| formula | case | theory | remark | binding energy (positive if bound) relative to 2 separate atoms of interstitial H 5.4 Å into the amorphous Al2O3 (Fermi level at the CBM of orthorhombic Hf0.5Zr0.5O2) [eV] |
|---|---|---|---|---|
| an O vacancy with added 2 H near the interface of orthorhombic Hf0.5Zr0.5O2(100) on amorphous Al2O3 | 0.7 Å into the amorphous Al2O3 from interface 1 | HSE | one site in one model; not checked against measurements | 0.77 |